Simulation summary

near-interface Si_C centre for SiO2 on the polar faces of 4H-SiC, interface model 3, 3.0 Å from interface 2 toward the 4H-SiC bulk, C face (000-1) of 4H-SiC in contact with SiO2, Si-coordinated site, CN = 4 by HSE06 hybrid DFT (remark: one site in one model; this method missed its lab check) → isotropic part of the C-13 hyperfine tensor on the atom with the most spin, charge state -1 59.8 MHz
near-interfacial C-on-O defect (H added) in Al2O3 (amorphous) on In2O3(001) (bixbyite), at a depth of 0.4 Å in amorphous Al2O3 from interface 1 by HSE06 hybrid DFT (remark: one site in one model; this method missed its lab check) → isotropic part of the C-13 hyperfine tensor on the atom with the most spin, charge state +2 46.1 MHz
C on O's site with added H near the interface of amorphous HfO2 on amorphous InGaZnO4, 6.7 Å into the amorphous InGaZnO4 from interface 1 by HSE06 hybrid DFT (remark: one site in one model; this method missed its lab check) → isotropic part of the C-13 hyperfine tensor on the atom with the most spin, charge state 0 54.0 MHz
C substituting for O, with H added, near the a-Al2O3/a-In3GaZn2O8 interface, at a depth of 0.3 Å in amorphous Al2O3 from interface 1 by HSE06 hybrid DFT (remark: one site in one model; this method missed its lab check) → isotropic part of the C-13 hyperfine tensor on the atom with the most spin, charge state 0 47.7 MHz